transition-state theory on RPBE with r²SCAN+rVV10's prefactor run on single Zr adatom at an A step (with a square microfacet) of Al(111) (remark: the same calculation in r2SCAN+rVV10 missed its lab check on barriers; the adatom is metastable, as it's lower once it enters or rearranges the surface; the prefactor is assumed, and may be tenfold off) finished: interlayer mass-transport rate per path, exchange mechanism, downward, at 25 °C = 1.3e+10 s⁻¹, interlayer mass-transport rate per path, exchange mechanism, downward, at 100 °C = 3.6e+10 s⁻¹
transition-state theory on RPBE with r²SCAN+rVV10's prefactor run on single Ru adatom at an A step (with a square microfacet) of Re(0001) (remark: the same calculation in r2SCAN+rVV10 missed its lab check on barriers; the prefactor is assumed, and may be tenfold off) finished: interlayer mass-transport rate per path, exchange mechanism, downward, at 25 °C = 0.0080 s⁻¹, interlayer mass-transport rate per path, exchange mechanism, downward, at 100 °C = 7.3 s⁻¹, interlayer mass-transport rate per path, exchange mechanism, downward, at 250 °C = 17000 s⁻¹, interlayer mass-transport rate per path, exchange mechanism, downward, at 400 °C = 1.3e+06 s⁻¹